Computed values

Crystal, Space group, Case, Functional, Remark, Result, experimental value
NiRhAl2 intermetallic, #123, -, GGA-PBEsol, -, θD from elastic constants 496.3 K, -
vacancy-ordered double perovskite Cs2TeCl6, Fm-3m, -0.5% uniaxial strain along [110], GGA-PBEsol, doubtful, electron effective mass m* 0.61 m₀, -
GaB3N2Sb2, #25, -, DFT-LDA, -, V/N 14.6 Å3/atom, -
Si2GeSn, Pm, +4.5% biaxial strain in the (010) plane, GGA-PBE, without LO-TO splitting, highest Γ-point phonon frequency 390 cm⁻¹, -
K2Zn3P2I2, #46, using the K2Zn3P2Br2 cell parameters, GGA-PBE, -, nearest-neighbor distance averaged over all atoms 2.679 Å; average distance from the I site to its first coordination shell 2.991 Å, -
trigonal Se, P3121, +2% uniaxial strain along [11-20], r2SCAN+D3(BJ), doubtful, unit cell dimension a 4.309 Å, "unstrained Se (γ, P3121): a = 4.36, c = 4.96 Å"
NaCdBO3, #15, using the NaMgBO3 cell parameters, LAK, -, directionally averaged hole effective mass (harmonic mean) 1.385 m₀, -
Sb2SeTe2, -, "two-dimensional (2D) nanosheet, isotropic in-plane strain of +1.6%", WC, doubtful, valence band maximum below the vacuum level 5.06 eV, -